HSE06-D3(BJ)//r2SCAN+rVV10 predicts that the reaction O-H* + HfCp(NMe2)3 → O-Hf(C5H5)(NMe2)2* + HNMe2 (HfCp(NMe2)3 = (cyclopentadienyl)tris(dimethylamido)hafnium) at a full inhibitor layer of 1-octanethiol (bound by OctSH + OH* → C8H17S* + H2O; 4.2 per nm²) on non-crystalline HfO2 with 6.7 surface OH groups per square nanometer (1.19 nm² cell) (remark: not checked against measurements; from a constrained structure, not a true saddle; one patch of a glass that a learned potential made) has a transition-state energy referenced to the reactants at infinite separation of 11.78 eV, an activation barrier from the adsorbed state of 12.44 eV and an E_TS(inhibited) − E_TS(uninhibited), each at its best site of 13.53 eV.